Q: What does Boltzmann equation in r2SCAN give for monoclinic Zn2GeSiN4 (P21, #4) (temperature: 1000)?
A: The mean lattice thermal conductivity at 1000 K by the Boltzmann equation in r2SCAN is 11.31 W/(m K), the lattice thermal conductivity in its worst direction at 1000 K by the Boltzmann equation in r2SCAN is 10.38 W/(m K), the ratio of the best direction's lattice thermal conductivity to the worst's at 1000 K by the Boltzmann equation in r2SCAN is 1.22, the mean width of the phonons, as a share of their frequency, at 1000 K by the Boltzmann equation in r2SCAN is 2.66 % and the share of the lattice thermal conductivity that is tunnelling between modes at 1000 K by the Boltzmann equation in r2SCAN is 3.86 %.